According to PBE+D3(BJ), ordered GaSe0.5S0.5 in P3m1 (at 4.5 GPa) has an electron band mass of 0.34 m_e.
According to PBE+D3(BJ), γ-indium monoselenide (+1% biaxial strain in the (0001) plane) has a volume of 30 Å^3/atom.
At the PBEsol level, minrecordite (ZnCaC2O6) shows a calculated min. direct gap of 4.933 eV.
At the LDA level, K5AuPSb in P63mc shows an electron band mass of 0.26 m_e.